DFT results

orthorhombic NpCuKS3 in Cmcm | r2SCAN meta-GGA | bulk modulus 36 GPa
monoclinic Sn3BaS4 in Pm | r²SCAN+rVV10 | bulk modulus 40 GPa
cubic Ga4Mo in Im-3m | r2SCAN meta-GGA | bulk modulus 99 GPa
orthorhombic ZnIr3Ti4 in Fmmm | r2SCAN meta-GGA | bulk modulus 207 GPa
La2TeS in R-3m | r²SCAN+rVV10 | bulk modulus 71 GPa
tetragonal AlPtPdNb in P4mm | r2SCAN meta-GGA | bulk modulus 207 GPa
orthorhombic Ni2BaGe2 in Pnma | r2SCAN meta-GGA | bulk modulus 65 GPa
monoclinic Na2PdN4O12 in P2_1/c | r2SCAN meta-GGA | bulk modulus 24 GPa
tetragonal Rh2Mg2Si in P4/mbm | r2SCAN meta-GGA | bulk modulus 129 GPa
triclinic TcO2F3 in P-1 | r²SCAN+rVV10 | bulk modulus 17 GPa
rhombohedral Ir3Sc4 in R-3m | r2SCAN meta-GGA | bulk modulus 137 GPa
orthorhombic Sn3In3Ca2 in Pmmm | r2SCAN meta-GGA | bulk modulus 46 GPa